- TiVSi2 (space group Immm), (100) face, 5.1 Å thick: DFT (r2SCAN) density of states within about 0.2 eV of the Fermi level 0.686 states/eV per atom
- InAgTe2 (space group P-42_1m), (100) face, 11.0 Å thick: r2SCAN+D3(BJ) electron affinity 4.7 eV